Computed values

1. monoclinic ZrO₂, space group P21/c, with Ge on 6.25% and Ti on 6.25% of cation sites, 0 GPa, Zr₂₈Ge₂Ti₂O₆₄ quasirandom supercell, single configuration: r2SCAN+rVV10 (remark: not checked against measurements) VRH bulk modulus 195 GPa, polycrystalline shear modulus in the Hill approximation 81 GPa